First-principles data

Formula  Space group  Case  Theory  Remark  Result
β-Si₃N₄(0001) (NH₂: 6.0 nm⁻², NH: 6.0 nm⁻²)  -  band of the wag of CH2 bonded to C and Si (mixed with the bend of NH bonded to two Si; one mode per cell) at the reacting site after the step N-H* + Si(nPr)(OMe)3 → N-Si(nPr)(OMe)2* + MeOH, cell area 1.5 nm²  r²SCAN+rVV10  such values missed their lab check in r2SCAN+rVV10; the product may have lower forms  harmonic normal-mode frequency 1214 cm^-1
hydroxylated α-Al₂O₃(0001) with a bridging OH density of 15.3 nm⁻²  -  band of the bend of OH bonded to three Al (the higher in wavenumber of 2 such; one mode per cell) at the reacting site after the step O-SiMe3* + Al2Me6 → O-Al2Me5* + SiMe4 (earlier: SiMe3(NMe2) binds at O-H and loses NMe2 as HNMe2), cell area 1.4 nm²  r²SCAN+rVV10  such values missed their lab check in r2SCAN+rVV10; the product may have lower forms  harmonic normal-mode frequency 1276 cm^-1; vibrational wavenumber in the harmonic approximation with hydrogen exchanged for deuterium 936 cm^-1
α-cristobalite SiO2(101) with 4.9 single silanols per nm²  -  band of the O-H stretch of hydrogen-bonded OH bonded to Si (the higher in wavenumber of 2 such; one mode per cell) at the reacting site after the step O-MoCl4* + H2O → O-MoCl3(OH)* + HCl (earlier: MoCl5 binds at O-H and loses Cl as HCl), 1.6 nm² cell  rev-vdW-DF2  such values missed their lab check in r2SCAN+rVV10; the product may have lower forms  harmonic normal-mode frequency 3491 cm^-1
a-InGaZnO₄ terminated by OH at an areal density of 6.9 nm⁻²  -  band of the O-H stretch of hydrogen-bonded OH bonded to Ga and In (one mode per cell) at the reacting site before the step O-AlCl2* + H2O → O-AlCl(OH)* + HCl (earlier: AlCl3 monomer binds at O-H and loses Cl as HCl), cell area 1.2 nm²  DFT-PBEsol  such values missed their lab check in r2SCAN+rVV10; one small patch, and a learned potential made the glass  harmonic normal-mode frequency 3121 cm^-1
H/Si(110) (H-capped everywhere but the reacting site)  -  band of the Ge-H stretch of GeH3 bonded to Ge (one mode per cell) at the reacting site after the step Ge2H6(g) → GeH3* + GeH3* (at two bonded surface atoms (bare Si and bare Ge)), cell area 1.3 nm²  DFT-PBEsol  the product may have lower forms  harmonic normal-mode frequency 2100 cm^-1
hydroxylated bixbyite Y2O3(111), with 3.1 bridging OH per nm²  -  band of the umbrella of CH3 bonded to Si (3 modes per cell) at the reacting site after the step O-H* + SiMe3(NMe2) → O-SiMe3* + HNMe2, 1.9 nm² cell  rev-vdW-DF2  such values missed their lab check in r2SCAN+rVV10; the product may have lower forms  harmonic vibrational frequency (intensity-weighted average) 1227 cm^-1
hexagonal gallium(III) nitride  -  pair made of an iron substitutional on gallium and beryllium in an interstitial position (Fe_Ga–Beᵢ), charge +1, Cs symmetry, local vibrational mode: the 6th highest of 7, mostly of atoms other than the defect's Be, in a phonon gap  DFT-r2SCAN  its lab check passed, but had no case like this  mode frequency (harmonic) 460 cm^-1
clean Ir(111) surface  -  loss peak (mostly the umbrella of CH3 bonded to O) in the infrared difference spectrum (after less before, reacting groups only, field normal to the surface, 20 cm-1 line width) of the step OMe* + H* → MeOH (earlier: MeOH dissociates at a bond to H), cell area 1.0 nm²  r²SCAN+rVV10  such values missed their lab check in r2SCAN+rVV10; the product may have lower forms  harmonic normal-mode frequency 1411 cm^-1
cubic boron monoarsenide  F4̄3m  pair made of a boron vacancy and hydrogen in an interstitial position (V_B–Hᵢ), charge 0, C3v symmetry, local vibrational mode: the highest of 2, mainly a stretch of As-H  RPBE at r²SCAN's lattice  -  harmonic vibrational frequency (64-site supercell, single k-point) 2026 cm^-1
clean Mo(110) surface  -  band of the rock of CH3 bonded to N (mixed with the antisymmetric N-C stretch of CH3 bonded to N; the 4th highest in wavenumber of 4 such; one mode per cell) at the reacting site before the step NMe2* + H* → HNMe2 (earlier: HNMe2 dissociates at a bond to H), cell area 1.1 nm²  DFT-PBEsol  such values missed their lab check in r2SCAN+rVV10  harmonic normal-mode frequency 992 cm^-1
Ge(100)-(2×1):H,SH (one of each per dimer, SH at the same end of every dimer in a row)  -  band of the Ge-S stretch of SH bonded to Ge (2 modes per cell) at the reacting site before the step S-H* + HfCl4 → S-HfCl3* + HCl, cell area 1.3 nm²  rev-vdW-DF2  -  harmonic vibrational frequency (intensity-weighted average) 358 cm^-1
hydroxylated m-HfO₂(1̄11) (2.3 terminal OH and 2.3 μ-OH per nm²)  -  band of the antisymmetric C-H stretch of CH3 bonded to C (3 modes per cell) at the reacting site after the step O-H* + AlEt3 → O-AlEt2* + C2H6, cell area 1.3 nm²  r²SCAN+rVV10  such values missed their lab check in r2SCAN+rVV10; the product may have lower forms  harmonic vibrational frequency (intensity-weighted average) 3044 cm^-1; band position with Morse anharmonic correction 2911 cm^-1; vibrational wavenumber in the harmonic approximation with hydrogen exchanged for deuterium 2252 cm^-1